First-principles data

## tetragonal TiPd [P4/nmm, tetragonal]
r²SCAN+SOC results
remark: doubtful
mean Fermi velocity: 2.336 10⁵ m/s